DFT results

| Crystal | System | Functional | Remark | Result |
|---|---|---|---|---|
| amorphous Si2N2O with 1.7 NH2, 3.4 OH and 3.4 NH per nm² | etch step (*NH)2(*O)SiF + HF(g) + H2O(g) → (*NH)(*O)SiF2 + *NH2 + H2O(g) (HF breaking the Si-N back bond, with H2O as the proton's relay), at the Si that starts bonded to F at 1.59, O at 1.64, N at 1.69 and N at 1.71 Å, whose 1.71 Å bond breaks, 1.18 nm² cell | RPBE//r²SCAN+rVV10 | r2SCAN+rVV10 missed its lab check on barriers; a higher saddle may lie on the way; a proton is already shared or passed in the adsorbed state; its edge-sharing tetrahedra may be unusually reactive; one patch of a glass that a learned potential made; one site of one small amorphous model; the surface is metastable, as it has a lower form | activation barrier relative to the adsorbed reactants 1.52 eV |
| H/Si(110) at a coverage of one H on every top-layer Si atom | etch step (*Si)(*SiH)2Si(NH2) + HCl(g) → (*Si)(*SiH)SiCl(NH2) + *SiH2 (HCl breaking the Si-Si chain bond), 1.25 nm² slab model | RPBE//r²SCAN+rVV10 | r2SCAN+rVV10 missed its lab check on barriers | activation barrier relative to the adsorbed reactants 1.84 eV; transition-state energy relative to the separated reactants 1.68 eV; reverse barrier height 0.33 eV |